r2SCAN+rVV10 predicts that the (101) NaAlBiSb3 surface (Pnma, #62) has a surface energy of 0.55 J/m2.